First-principles data

[transition-state theory with Eckart tunneling on CCSD(T)//ωB97X-D3(BJ)] gas-phase proton-transfer reaction SiH3N(CH3)2 + (CH3)2NNH2 → SiH3NHN(CH3)2 + HN(CH3)2 (remark: the same calculation in ωB97M-V missed its lab check on rates): log10 of the rate constant in cm³ molecule⁻¹ s⁻¹ (100 °C, high-pressure limit) = -28.9, log10 of the rate constant in cm³ molecule⁻¹ s⁻¹ (200 °C, high-pressure limit) = -26.3, log10 of the rate constant in cm³ molecule⁻¹ s⁻¹ (300 °C, high-pressure limit) = -24.5, log10 of the rate constant in cm³ molecule⁻¹ s⁻¹ (400 °C, high-pressure limit) = -23.2
[transition-state theory with Eckart tunneling on ωB97M-V//ωB97X-D3(BJ)] the gas-phase reaction Hf(CH3O)(MeCp)2(CH3) + SiH3NHSiH3 → Hf(N(SiH3)2)(CH3O)(MeCp)2 + CH4, second reactant: a molecular model of an imide bridge; surface modeled: silicon nitride (remark: not checked against measurements): log10 of the rate constant in cm³ molecule⁻¹ s⁻¹ (100 °C, high-pressure limit) = -27.7, log10 of the rate constant in cm³ molecule⁻¹ s⁻¹ (200 °C, high-pressure limit) = -25.5, log10 of the rate constant in cm³ molecule⁻¹ s⁻¹ (300 °C, high-pressure limit) = -24.0, log10 of the rate constant in cm³ molecule⁻¹ s⁻¹ (400 °C, high-pressure limit) = -22.9
[transition-state theory with Eckart tunneling on r²SCAN-D4//ωB97X-D3(BJ)] the gas-phase ligand exchange SnCl2 + Al(C2H5)3 → Sn(C2H5)Cl + Al(C2H5)2Cl (remark: not checked against measurements; in ωB97M-V at 300 °C it's limited by collisions, so only an upper bound; overstated, as the saddle lies below the reactants): log10 of the rate constant in cm³ molecule⁻¹ s⁻¹ (100 °C, high-pressure limit) = -9.6, log10 of the rate constant in cm³ molecule⁻¹ s⁻¹ (200 °C, high-pressure limit) = -9.6, log10 of the rate constant in cm³ molecule⁻¹ s⁻¹ (300 °C, high-pressure limit) = -10.1, log10 of the rate constant in cm³ molecule⁻¹ s⁻¹ (400 °C, high-pressure limit) = -10.8
[transition-state theory with Eckart tunneling on PW6B95-D3(BJ)//ωB97X-D3(BJ)] vapor-phase protonolysis of Ta(N(CH3)2)5 with N2H4, yielding Ta(N(CH3)2)4(NH2NH) + HN(CH3)2 (remark: the same calculation in ωB97M-V missed its lab check on rates): log10 of the rate constant in cm³ molecule⁻¹ s⁻¹ (100 °C, high-pressure limit) = -19.1, log10 of the rate constant in cm³ molecule⁻¹ s⁻¹ (200 °C, high-pressure limit) = -18.4, log10 of the rate constant in cm³ molecule⁻¹ s⁻¹ (300 °C, high-pressure limit) = -17.9, log10 of the rate constant in cm³ molecule⁻¹ s⁻¹ (400 °C, high-pressure limit) = -17.4
[transition-state theory with Eckart tunneling on PW6B95-D3(BJ)//ωB97X-D3(BJ)] protolytic cleavage of a ligand from AlCl3 by CH3C(O)OH yielding Al(CH3C(O)O)Cl2 and HCl in the gas phase (remark: the same calculation in ωB97M-V missed its lab check on rates; overstated, as the saddle lies below the reactants): log10 of the rate constant in cm³ molecule⁻¹ s⁻¹ (100 °C, high-pressure limit) = -9.8, log10 of the rate constant in cm³ molecule⁻¹ s⁻¹ (200 °C, high-pressure limit) = -10.6, log10 of the rate constant in cm³ molecule⁻¹ s⁻¹ (300 °C, high-pressure limit) = -11.1, log10 of the rate constant in cm³ molecule⁻¹ s⁻¹ (400 °C, high-pressure limit) = -11.5
[transition-state theory with Eckart tunneling on PW6B95-D3(BJ)//ωB97X-D3(BJ)] the gas-phase reaction Hf(MeCp)2(CH3)2 + Si(OH)(CH3)(OSiH3)2 → Hf(OSi(CH3)(OSiH3)2)(MeCp)2(CH3) + CH4, second reactant: a molecular model of a silanol beside a methyl; surface modeled: a low-k organosilicate (remark: not checked against measurements; overstated, as the saddle lies below the reactants): log10 of the rate constant in cm³ molecule⁻¹ s⁻¹ (100 °C, high-pressure limit) = -17.1, log10 of the rate constant in cm³ molecule⁻¹ s⁻¹ (200 °C, high-pressure limit) = -17.4, log10 of the rate constant in cm³ molecule⁻¹ s⁻¹ (300 °C, high-pressure limit) = -17.6, log10 of the rate constant in cm³ molecule⁻¹ s⁻¹ (400 °C, high-pressure limit) = -17.7
[transition-state theory with Eckart tunneling on PBE0-D3(BJ)//ωB97X-D3(BJ)] the gas-phase oxidative addition Ir(CH2CHCH2)(CO)3 + HI → IrH(CH2CHCH2)I(CO)3 (remark: the same calculation in ωB97M-V missed its lab check on rates; part of the path wasn't followed, so the barrier may be higher; may be far slower at low pressure): log10 of the rate constant in cm³ molecule⁻¹ s⁻¹ (100 °C, high-pressure limit) = -18.1, log10 of the rate constant in cm³ molecule⁻¹ s⁻¹ (200 °C, high-pressure limit) = -17.0, log10 of the rate constant in cm³ molecule⁻¹ s⁻¹ (300 °C, high-pressure limit) = -16.3, log10 of the rate constant in cm³ molecule⁻¹ s⁻¹ (400 °C, high-pressure limit) = -15.8
[transition-state theory with Eckart tunneling on PBE0-D3(BJ)//ωB97X-D3(BJ)] gas-phase oxidative addition of SiH2Cl2 to IrH(PF3)3 to form IrH(SiH2Cl)Cl(PF3)3 (remark: the same calculation in ωB97M-V missed its lab check on rates; may be far slower at low pressure): log10 of the rate constant in cm³ molecule⁻¹ s⁻¹ (100 °C, high-pressure limit) = -17.8, log10 of the rate constant in cm³ molecule⁻¹ s⁻¹ (200 °C, high-pressure limit) = -17.5, log10 of the rate constant in cm³ molecule⁻¹ s⁻¹ (300 °C, high-pressure limit) = -17.3, log10 of the rate constant in cm³ molecule⁻¹ s⁻¹ (400 °C, high-pressure limit) = -17.2
[transition-state theory with Eckart tunneling on PW6B95-D3(BJ)//ωB97X-D3(BJ)] gas-phase oxidative addition Ru(CH3)Cp(CO) + H2O → RuH(CH3)Cp(OH)(CO) (remark: the same calculation in ωB97M-V missed its lab check on rates; may be far slower at low pressure): log10 of the rate constant in cm³ molecule⁻¹ s⁻¹ (100 °C, high-pressure limit) = -21.1, log10 of the rate constant in cm³ molecule⁻¹ s⁻¹ (200 °C, high-pressure limit) = -19.6, log10 of the rate constant in cm³ molecule⁻¹ s⁻¹ (300 °C, high-pressure limit) = -18.6, log10 of the rate constant in cm³ molecule⁻¹ s⁻¹ (400 °C, high-pressure limit) = -17.9
[transition-state theory with Eckart tunneling on r²SCAN-D4//ωB97X-D3(BJ)] the gas-phase addition CrO2Cl2 + BCl3 → CrO(BCl2O)Cl3 (remark: not checked against measurements; part of the path wasn't followed, so the barrier may be higher; may be far slower at low pressure): log10 of the rate constant in cm³ molecule⁻¹ s⁻¹ (100 °C, high-pressure limit) = -21.3, log10 of the rate constant in cm³ molecule⁻¹ s⁻¹ (200 °C, high-pressure limit) = -20.0, log10 of the rate constant in cm³ molecule⁻¹ s⁻¹ (300 °C, high-pressure limit) = -19.1, log10 of the rate constant in cm³ molecule⁻¹ s⁻¹ (400 °C, high-pressure limit) = -18.5
[transition-state theory with Eckart tunneling on PW6B95-D3(BJ)//ωB97X-D3(BJ)] the gas-phase insertion SiHCl3 + SiHCl → SiH2ClSiCl3 (remark: the same calculation in ωB97M-V missed its lab check on rates; may be far slower at low pressure): log10 of the rate constant in cm³ molecule⁻¹ s⁻¹ (100 °C, high-pressure limit) = -14.6, log10 of the rate constant in cm³ molecule⁻¹ s⁻¹ (200 °C, high-pressure limit) = -14.6, log10 of the rate constant in cm³ molecule⁻¹ s⁻¹ (300 °C, high-pressure limit) = -14.5, log10 of the rate constant in cm³ molecule⁻¹ s⁻¹ (400 °C, high-pressure limit) = -14.5
[transition-state theory with Eckart tunneling on PBE0-D3(BJ)//ωB97X-D3(BJ)] gas-phase abstraction Sc(Me-amd)3 + CH3 → Sc(CH3NC(CH3)NCH2)(Me-amd)2 + CH4, Me-amd: N,N'-dimethylacetamidinate (remark: not checked against measurements): log10 of the rate constant in cm³ molecule⁻¹ s⁻¹ (100 °C, high-pressure limit) = -14.5, log10 of the rate constant in cm³ molecule⁻¹ s⁻¹ (200 °C, high-pressure limit) = -14.3, log10 of the rate constant in cm³ molecule⁻¹ s⁻¹ (300 °C, high-pressure limit) = -14.0, log10 of the rate constant in cm³ molecule⁻¹ s⁻¹ (400 °C, high-pressure limit) = -13.9
[transition-state theory with Eckart tunneling on r²SCAN-D4//ωB97X-D3(BJ)] gas-phase protolysis Hf(N(CH3)2)4 + (CH3)2NNH2 → Hf(CH3N(CH3)NH)(N(CH3)2)3 + HN(CH3)2 (remark: the same calculation in ωB97M-V missed its lab check on rates; overstated, as the saddle lies below the reactants): log10 of the rate constant in cm³ molecule⁻¹ s⁻¹ (100 °C, high-pressure limit) = -13.7, log10 of the rate constant in cm³ molecule⁻¹ s⁻¹ (200 °C, high-pressure limit) = -14.3, log10 of the rate constant in cm³ molecule⁻¹ s⁻¹ (300 °C, high-pressure limit) = -14.6, log10 of the rate constant in cm³ molecule⁻¹ s⁻¹ (400 °C, high-pressure limit) = -14.8
[transition-state theory with Eckart tunneling on r²SCAN-D4//ωB97X-D3(BJ)] gas-phase proton-transfer reaction RuOClF3 + HCl → RuOCl2F2 + HF (remark: the same calculation in ωB97M-V missed its lab check on rates): log10 of the rate constant in cm³ molecule⁻¹ s⁻¹ (100 °C, high-pressure limit) = -16.3, log10 of the rate constant in cm³ molecule⁻¹ s⁻¹ (200 °C, high-pressure limit) = -15.7, log10 of the rate constant in cm³ molecule⁻¹ s⁻¹ (300 °C, high-pressure limit) = -15.3, log10 of the rate constant in cm³ molecule⁻¹ s⁻¹ (400 °C, high-pressure limit) = -15.0
[transition-state theory with Eckart tunneling on ωB97M-V//ωB97X-D3(BJ)] gas-phase ligand exchange between WO(C2H5)F3 and Zn(C2H5)2 to form WO(C2H5)2F2 and Zn(C2H5)F (remark: not checked against measurements; overstated, as the saddle lies below the reactants): log10 of the rate constant in cm³ molecule⁻¹ s⁻¹ (100 °C, high-pressure limit) = -16.1, log10 of the rate constant in cm³ molecule⁻¹ s⁻¹ (200 °C, high-pressure limit) = -16.2, log10 of the rate constant in cm³ molecule⁻¹ s⁻¹ (300 °C, high-pressure limit) = -16.2, log10 of the rate constant in cm³ molecule⁻¹ s⁻¹ (400 °C, high-pressure limit) = -16.2
[transition-state theory with Eckart tunneling on PW6B95-D3(BJ)//ωB97X-D3(BJ)] gas-phase ligand exchange between W(CH3)3Br2 and Al(CH3)3 to form W(CH3)4Br and Al(CH3)2Br (remark: not checked against measurements; overstated, as the saddle lies below the reactants; strong spin-orbit coupling is left out): log10 of the rate constant in cm³ molecule⁻¹ s⁻¹ (100 °C, high-pressure limit) = -14.1, log10 of the rate constant in cm³ molecule⁻¹ s⁻¹ (200 °C, high-pressure limit) = -14.3, log10 of the rate constant in cm³ molecule⁻¹ s⁻¹ (300 °C, high-pressure limit) = -14.4, log10 of the rate constant in cm³ molecule⁻¹ s⁻¹ (400 °C, high-pressure limit) = -14.4
[transition-state theory with Eckart tunneling on PBE0-D3(BJ)//ωB97X-D3(BJ) (ωB97X-V for some structures)] the gas-phase silylation Ni(tmeda)Cl2 + SiHCl3 → Ni(SiCl3)(tmeda)Cl + HCl, tmeda: tetramethylethylenediamine (remark: not checked against measurements): log10 of the rate constant in cm³ molecule⁻¹ s⁻¹ (100 °C, high-pressure limit) = -30.5, log10 of the rate constant in cm³ molecule⁻¹ s⁻¹ (200 °C, high-pressure limit) = -27.3, log10 of the rate constant in cm³ molecule⁻¹ s⁻¹ (300 °C, high-pressure limit) = -25.3, log10 of the rate constant in cm³ molecule⁻¹ s⁻¹ (400 °C, high-pressure limit) = -23.8
[transition-state theory with Eckart tunneling on ωB97M-V//ωB97X-D3(BJ)] gas-phase proton-transfer reaction Sn(CH3)4 + HCOOH → Sn(HCOO)(CH3)3 + CH4 (remark: this method missed its lab check on rates): log10 of the rate constant in cm³ molecule⁻¹ s⁻¹ (100 °C, high-pressure limit) = -28.3, log10 of the rate constant in cm³ molecule⁻¹ s⁻¹ (200 °C, high-pressure limit) = -25.4, log10 of the rate constant in cm³ molecule⁻¹ s⁻¹ (300 °C, high-pressure limit) = -23.4, log10 of the rate constant in cm³ molecule⁻¹ s⁻¹ (400 °C, high-pressure limit) = -21.9
[transition-state theory with Eckart tunneling on PW6B95-D3(BJ)//ωB97X-D3(BJ)] gas-phase reaction MoO2(acac)2 + SiH3NHSiH3 → MoO(N(SiH3)2)(acac)2(OH), second reactant: a molecular model of an imide bridge; surface modeled: silicon nitride; acac: acetylacetonate (remark: not checked against measurements; part of the path wasn't followed, so the barrier may be higher): log10 of the rate constant in cm³ molecule⁻¹ s⁻¹ (100 °C, high-pressure limit) = -32.9, log10 of the rate constant in cm³ molecule⁻¹ s⁻¹ (200 °C, high-pressure limit) = -29.6, log10 of the rate constant in cm³ molecule⁻¹ s⁻¹ (300 °C, high-pressure limit) = -27.3, log10 of the rate constant in cm³ molecule⁻¹ s⁻¹ (400 °C, high-pressure limit) = -25.7
[transition-state theory with Eckart tunneling on PW6B95-D3(BJ)//ωB97X-D3(BJ)] ligand-exchange channel of the gas-phase Ta(CH3)3Cl2 + SiH3N(CH3)2 reaction leading to Ta(N(CH3)2)(CH3)3Cl + SiH3Cl (remark: not checked against measurements): log10 of the rate constant in cm³ molecule⁻¹ s⁻¹ (100 °C, high-pressure limit) = -26.5, log10 of the rate constant in cm³ molecule⁻¹ s⁻¹ (200 °C, high-pressure limit) = -24.3, log10 of the rate constant in cm³ molecule⁻¹ s⁻¹ (300 °C, high-pressure limit) = -22.9, log10 of the rate constant in cm³ molecule⁻¹ s⁻¹ (400 °C, high-pressure limit) = -21.8
[transition-state theory with Eckart tunneling on PW6B95-D3(BJ)//ωB97X-D3(BJ)] gas-phase oxidative addition of SiH2Cl2 to IrCl(CO)3 to form IrH(SiHCl2)Cl(CO)3 (remark: the same calculation in ωB97M-V missed its lab check on rates; may be far slower at low pressure): log10 of the rate constant in cm³ molecule⁻¹ s⁻¹ (100 °C, high-pressure limit) = -18.4, log10 of the rate constant in cm³ molecule⁻¹ s⁻¹ (200 °C, high-pressure limit) = -17.7, log10 of the rate constant in cm³ molecule⁻¹ s⁻¹ (300 °C, high-pressure limit) = -17.3, log10 of the rate constant in cm³ molecule⁻¹ s⁻¹ (400 °C, high-pressure limit) = -16.9
[transition-state theory with Eckart tunneling on ωB97M-V//ωB97X-D3(BJ)] the gas-phase protolysis SiHCl(OCH3)2 + CH3OH → SiH(OCH3)3 + HCl (remark: this method missed its lab check on rates): log10 of the rate constant in cm³ molecule⁻¹ s⁻¹ (100 °C, high-pressure limit) = -22.2, log10 of the rate constant in cm³ molecule⁻¹ s⁻¹ (200 °C, high-pressure limit) = -20.7, log10 of the rate constant in cm³ molecule⁻¹ s⁻¹ (300 °C, high-pressure limit) = -19.7, log10 of the rate constant in cm³ molecule⁻¹ s⁻¹ (400 °C, high-pressure limit) = -19.0
[transition-state theory with Eckart tunneling on CCSD(T)//ωB97X-D3(BJ)] gas-phase oxidative addition of SiH4 to Pt(CH2CHCH2)2 to form PtH(CH2CHCH2)2(SiH3) (remark: the same calculation in ωB97M-V missed its lab check on rates; may be far slower at low pressure; its basis overbinds saddles with such heavy atoms, so the barrier is probably too low): log10 of the rate constant in cm³ molecule⁻¹ s⁻¹ (100 °C, high-pressure limit) = -18.2, log10 of the rate constant in cm³ molecule⁻¹ s⁻¹ (200 °C, high-pressure limit) = -17.1, log10 of the rate constant in cm³ molecule⁻¹ s⁻¹ (300 °C, high-pressure limit) = -16.3, log10 of the rate constant in cm³ molecule⁻¹ s⁻¹ (400 °C, high-pressure limit) = -15.7
[transition-state theory with Eckart tunneling on ωB97M-V//ωB97X-D3(BJ)] the gas-phase abstraction Al(C2H5)3 + H → Al(C2H4)(C2H5)2 + H2: log10 of the rate constant in cm³ molecule⁻¹ s⁻¹ (100 °C, high-pressure limit) = -12.8, log10 of the rate constant in cm³ molecule⁻¹ s⁻¹ (200 °C, high-pressure limit) = -12.4, log10 of the rate constant in cm³ molecule⁻¹ s⁻¹ (300 °C, high-pressure limit) = -12.1, log10 of the rate constant in cm³ molecule⁻¹ s⁻¹ (400 °C, high-pressure limit) = -11.9
[transition-state theory with Eckart tunneling on r²SCAN-D4//ωB97X-D3(BJ)] gas-phase ligand exchange Ta((CH3)3CN)(N(CH3)2)3 + SiH(CH3)3 → TaH((CH3)3CN)(N(CH3)2)2 + Si(CH3)3(N(CH3)2) (remark: not checked against measurements): log10 of the rate constant in cm³ molecule⁻¹ s⁻¹ (100 °C, high-pressure limit) = -24.1, log10 of the rate constant in cm³ molecule⁻¹ s⁻¹ (200 °C, high-pressure limit) = -22.6, log10 of the rate constant in cm³ molecule⁻¹ s⁻¹ (300 °C, high-pressure limit) = -21.6, log10 of the rate constant in cm³ molecule⁻¹ s⁻¹ (400 °C, high-pressure limit) = -20.8
[transition-state theory with Eckart tunneling on PBE0-D3(BJ)//ωB97X-D3(BJ)] the gas-phase insertion GeH4 + SiF2 → GeH3SiHF2 (remark: the same calculation in ωB97M-V missed its lab check on rates; may be far slower at low pressure): log10 of the rate constant in cm³ molecule⁻¹ s⁻¹ (100 °C, high-pressure limit) = -28.3, log10 of the rate constant in cm³ molecule⁻¹ s⁻¹ (200 °C, high-pressure limit) = -25.0, log10 of the rate constant in cm³ molecule⁻¹ s⁻¹ (300 °C, high-pressure limit) = -22.8, log10 of the rate constant in cm³ molecule⁻¹ s⁻¹ (400 °C, high-pressure limit) = -21.2
[transition-state theory with Eckart tunneling on ωB97M-V//ωB97X-D3(BJ)] gas-phase proton-transfer reaction TaH2(CH3O)3 + H2 → TaH3(CH3O)2 + CH3OH (remark: this method missed its lab check on rates): log10 of the rate constant in cm³ molecule⁻¹ s⁻¹ (100 °C, high-pressure limit) = -28.4, log10 of the rate constant in cm³ molecule⁻¹ s⁻¹ (200 °C, high-pressure limit) = -25.0, log10 of the rate constant in cm³ molecule⁻¹ s⁻¹ (300 °C, high-pressure limit) = -22.8, log10 of the rate constant in cm³ molecule⁻¹ s⁻¹ (400 °C, high-pressure limit) = -21.2
[transition-state theory with Eckart tunneling on PBE0-D3(BJ)//ωB97X-D3(BJ)] the gas-phase protolysis ReF6 + HI → ReF5I + HF (remark: the same calculation in ωB97M-V missed its lab check on rates; strong spin-orbit coupling is left out): log10 of the rate constant in cm³ molecule⁻¹ s⁻¹ (100 °C, high-pressure limit) = -28.0, log10 of the rate constant in cm³ molecule⁻¹ s⁻¹ (200 °C, high-pressure limit) = -24.9, log10 of the rate constant in cm³ molecule⁻¹ s⁻¹ (300 °C, high-pressure limit) = -22.8, log10 of the rate constant in cm³ molecule⁻¹ s⁻¹ (400 °C, high-pressure limit) = -21.4
[transition-state theory with Eckart tunneling on CCSD(T)//ωB97X-D3(BJ)] gas-phase proton-transfer reaction GeH4 + PH3 → GeH3PH2 + H2 (remark: the same calculation in ωB97M-V missed its lab check on rates; its basis overbinds saddles with such heavy atoms, so the barrier is probably too low): log10 of the rate constant in cm³ molecule⁻¹ s⁻¹ (100 °C, high-pressure limit) = -47.8, log10 of the rate constant in cm³ molecule⁻¹ s⁻¹ (200 °C, high-pressure limit) = -40.6, log10 of the rate constant in cm³ molecule⁻¹ s⁻¹ (300 °C, high-pressure limit) = -35.6, log10 of the rate constant in cm³ molecule⁻¹ s⁻¹ (400 °C, high-pressure limit) = -32.0
[transition-state theory with Eckart tunneling on ωB97M-V//ωB97X-D3(BJ)] oxidative-addition channel of the gas-phase Rh(acac)(CO) + HF reaction leading to RhH(acac)F(CO), acac: acetylacetonate (remark: this method missed its lab check on rates; may be far slower at low pressure): log10 of the rate constant in cm³ molecule⁻¹ s⁻¹ (100 °C, high-pressure limit) = -15.8, log10 of the rate constant in cm³ molecule⁻¹ s⁻¹ (200 °C, high-pressure limit) = -15.3, log10 of the rate constant in cm³ molecule⁻¹ s⁻¹ (300 °C, high-pressure limit) = -14.9, log10 of the rate constant in cm³ molecule⁻¹ s⁻¹ (400 °C, high-pressure limit) = -14.6
[transition-state theory with Eckart tunneling on PBE0-D3(BJ)//ωB97X-D3(BJ) (ωB97X-V for some structures)] the gas-phase ligand exchange Ni(CH2CHCH2)2 + SiH3N(CH3)2 → Ni(CH2CHCH2)(N(CH3)2) + SiH3CH2CHCH2 (remark: not checked against measurements; another path may be far faster): log10 of the rate constant in cm³ molecule⁻¹ s⁻¹ (100 °C, high-pressure limit) = -33.6, log10 of the rate constant in cm³ molecule⁻¹ s⁻¹ (200 °C, high-pressure limit) = -29.9, log10 of the rate constant in cm³ molecule⁻¹ s⁻¹ (300 °C, high-pressure limit) = -27.5, log10 of the rate constant in cm³ molecule⁻¹ s⁻¹ (400 °C, high-pressure limit) = -25.8
[transition-state theory with Eckart tunneling on PBE0-D3(BJ)//ωB97X-D3(BJ)] the gas-phase protolysis RuCl4 + H2O2 → Ru(OOH)Cl3 + HCl (remark: the same calculation in ωB97M-V missed its lab check on rates; a ground state's spin is unsure; spin-contaminated; part of the path wasn't followed, so the barrier may be higher): log10 of the rate constant in cm³ molecule⁻¹ s⁻¹ (100 °C, high-pressure limit) = -16.6, log10 of the rate constant in cm³ molecule⁻¹ s⁻¹ (200 °C, high-pressure limit) = -16.1, log10 of the rate constant in cm³ molecule⁻¹ s⁻¹ (300 °C, high-pressure limit) = -15.7, log10 of the rate constant in cm³ molecule⁻¹ s⁻¹ (400 °C, high-pressure limit) = -15.3